Formula & Symmetry & Method & Remark & Energy per atom referenced to the P4/mmm-ordered phase with 67% unlike pairs [meV/atom] \\
\hline
tetragonal CoIrSc$_2$ & I4$_1$/amd, no. 141 & optPBE-vdW & doubtful: it includes the strain energy of another functional's geometry & 2.231 \\